First-principles data

| Compound | Space group | Case | Method | Remark | Result |
|---|---|---|---|---|---|
| rhombohedral ordered W0.625Mo0.375 | R32 | (10-10) surface plane, 4.1 Å thin film | PBEsol | - | work function 4.41 eV |
| cubic Nb8Mn5Fe3 | Pm-3m | - | BLYP | - | magnetic moment 0.17 μB/atom |
| NbMo3S3Se5 | Cm | - | r2SCAN+rVV10 | doubtful: the average over energy may be far from the value at the Fermi level itself, and can even change the other way | density of states within about 0.4 eV of the Fermi level 0.313 states/eV per atom |
| orthorhombic ZrIrP | Pnma | phosphorus-site tellurium, sublattice concentration 1/8 | OFR2 | - | density of states within about 0.4 eV of the Fermi level 0.340 states/eV per atom |